Calculated properties

1. PF₃⁻ + Ru(PF₃) fragmentation channel of gas-phase Ru(PF₃)₂⁻: ωB97M-V//ωB97X-D3(BJ) (remark: not checked against measurements) 0 K dissociation energy 3.79 eV
2. fragmentation of gaseous BiBr₂⁺ to BiBr⁺ and a neutral Br atom: ωB97M-V//ωB97X-D3(BJ) (remark: not checked against measurements) 0 K dissociation energy 2.07 eV
3. gas-phase dissociation allyl⁻ → CH2CHCH + H⁻, parent molecule: allyl radical: ωB97M-V//ωB97X-D3(BJ) (remark: not checked against measurements) 0 K dissociation energy 4.38 eV
4. gas-phase dissociation GaF3(CO)⁻ → GaF2(CO)⁻ (as loosely held pieces) + F: ωB97M-V//ωB97X-D3(BJ) (remark: not checked against measurements) 0 K dissociation energy 4.17 eV
5. gas-phase dissociation GeMeCl⁺ → GeCl + CH3⁺: ωB97M-V//ωB97X-D3(BJ) (remark: not checked against measurements) 0 K dissociation energy 3.67 eV
6. MnF₂⁻(g) → MnF⁻(g) + F(g): ωB97M-V//ωB97X-D3(BJ) (remark: not checked against measurements) 0 K dissociation energy 5.49 eV
7. fragmentation of gaseous SeOF⁺ to SeF⁺ and a neutral O atom: ωB97M-V//ωB97X-D3(BJ) (remark: not checked against measurements) 0 K dissociation energy 4.17 eV
8. the gas-phase dissociation GeMe2(tBu)⁻ → GeMe2⁻ + tBu: ωB97M-V//ωB97X-D3(BJ) (remark: not checked against measurements) 0 K dissociation energy 2.52 eV
9. gas-phase dissociation CHF2CF2CH2F⁻ (in loosely held pieces) → CHF2CF2CHF⁻ (as loosely held pieces) + H, parent molecule: 1,1,2,2,3-pentafluoropropane: ωB97M-V//ωB97X-D3(BJ) (remark: not checked against measurements; the ion is at best metastable) 0 K dissociation energy 1.72 eV
10. gas-phase dissociation TiCl(OEt)⁺ → Ti(OEt) + Cl⁺: ωB97M-V//ωB97X-D3(BJ) (remark: not checked against measurements; a ground state's spin is unsure) 0 K dissociation energy 11.22 eV
11. the gas-phase dissociation IrH2Cl⁻ → IrH2⁻ + Cl: ωB97M-V//ωB97X-D3(BJ) (remark: not checked against measurements; unsure, as CCSD(T) disagrees; a ground state's spin is unsure) 0 K dissociation energy 5.24 eV
12. fragmentation of gaseous C₂H₃Cl⁺ to C₂H₃⁺ and a neutral Cl atom, parent molecule: chloroethylene: ωB97M-V//ωB97X-D3(BJ) (remark: not checked against measurements) 0 K dissociation energy 2.78 eV
13. gas-phase dissociation In(tBu)3⁺ → In(tBu)2 + tBu⁺: ωB97M-V//ωB97X-D3(BJ) (remark: not checked against measurements) 0 K dissociation energy 1.91 eV
14. MgI(OH)⁻(g) → Mg(OH)⁻(g) + I(g): ωB97M-V//ωB97X-D3(BJ) (remark: not checked against measurements) 0 K dissociation energy 2.99 eV
15. gas-phase dissociation ZrCl(OEt)⁺ → Zr(OEt) + Cl⁺: ωB97M-V//ωB97X-D3(BJ) (remark: not checked against measurements) 0 K dissociation energy 11.75 eV
16. unimolecular gas-phase decomposition of the rearranged CuCl(NH₂) monocation to Cu(NH₂) + Cl⁺: ωB97M-V//ωB97X-D3(BJ) (remark: not checked against measurements; the double hybrid and the other functionals disagree) 0 K dissociation energy 7.44 eV